Calculated properties

When unstrained Mn3Ge (phase not stated) is measured, the band gap is 0 eV (a metal, no gap). PBEsol+SOC predicts that Mn<sub>3</sub>Ge (manganese germanide) in I4/mmm (ε<sub>biax</sub> = +1% in the (100) plane) (remark: not the ground state) has a theoretical VBM–CBM gap of 0.00 eV.
HSE06 predicts that intermetallic WPtNi in P4/nmm has a formation enthalpy of -0.16 eV atom⁻¹.